Li5ThO5 (C2/m) was studied in r²SCAN, where its 6d orbital population per Th atom (occupied states) equals 1.6, its centre of gravity of the occupied Th 6d states with respect to the Fermi energy equals -2.89 eV, its 5f orbital population per Th atom (occupied states) equals 0.8, its centre of gravity of the occupied Th 5f states with respect to the Fermi energy equals -1.66 eV, its 2p orbital population per O atom (occupied states) equals 5.0 and its centre of gravity of the occupied O 2p states with respect to the Fermi energy equals -1.85 eV.

Within r²SCAN, orthorhombic SrMg4Ir (Pmma, No. 51) is found to have a position of the reflectivity dip of 490 nm and a dip reflectance of 50 %.

Within r2SCAN+rVV10, tetragonal NH4AlCl4 (I41/a, No. 88) is found to have an energy above the convex hull of 0.0 meV/atom, an energy of cohesion of 3.51 eV per atom and a theoretical density of 1.80 g cm⁻³.

Within r²SCAN, Zr2TiIr2 (Immm) is found to have an interband contribution to ε2 at 0.5 eV of 80, an interband contribution to ε2 at 0.75 eV of 52, an interband contribution to ε2 at 1 eV of 34, an interband contribution to ε2 at 1.25 eV of 30, an interband contribution to ε2 at 1.5 eV of 22 and an interband contribution to ε2 at 2 eV of 22.

Within r²SCAN, Na3Np2NbN6 (P-1) is found to have a formation energy per atom of -1.07 eV per atom.

orthorhombic Rb2CaZnAs2 (Ibam, No. 72) was studied in r2SCAN+rVV10, where its volume per atom equals 29.7 Å³/atom.

Within r²SCAN, Zn2VIO7 (Pc) is found to have an energy offset between the first and second valence bands of 0.08 eV.

monoclinic Hf2ZrNi2Pd2As4 (Pm, No. 6) was studied in r²SCAN, where its 4d orbital population per Pd atom (occupied states) equals 9.2, its centre of gravity of the occupied Pd 4d states with respect to the Fermi energy equals -3.74 eV, its 4s orbital population per As atom (occupied states) equals 1.5, its centre of gravity of the occupied As 4s states with respect to the Fermi energy equals -12.27 eV, its 4p orbital population per As atom (occupied states) equals 3.8 and its centre of gravity of the occupied As 4p states with respect to the Fermi energy equals -4.39 eV.

cubic Sn4BiSb3 (Pm-3m, No. 221) was studied in r2SCAN+rVV10, where its mean ε2 over 800–2500 nm (interband only, no Drude term) equals 54.

Within r²SCAN, NaY2OsO6 (P21/c) is found to have an electric field gradient (EFG) Vzz at sodium nuclei of -0.87 ×10²¹ V/m², a sodium electric field gradient (EFG) asymmetry parameter of 0.66, an absolute value of eQV_zz/h at the sodium nucleus of 2.19 MHz, a highest Na NQR frequency of 1.17 MHz, an electric field gradient (EFG) Vzz at yttrium nuclei of -10.0 ×10²¹ V/m² and an yttrium electric field gradient (EFG) asymmetry parameter of 0.89.

Within r²SCAN, tetragonal Pt5HgP (P4/mmm, No. 123) is found to have a 5d orbital population per Pt atom (occupied states) of 9.0, a centre of gravity of the occupied Pt 5d states with respect to the Fermi energy of -3.11 eV, a 5d orbital population per Hg atom (occupied states) of 9.9, a centre of gravity of the occupied Hg 5d states with respect to the Fermi energy of -7.30 eV, a 3p orbital population per P atom (occupied states) of 3.4 and a centre of gravity of the occupied P 3p states with respect to the Fermi energy of -6.24 eV.

Within r2SCAN+U, monoclinic BiV5O10 (C2/m, No. 12) is found to have a mn* at 3° to the bc-plane normal of 1.8 m0, an electron effective mass along a direction 3° from [001] of 3.4 m0 and a me* along b of 15 m0.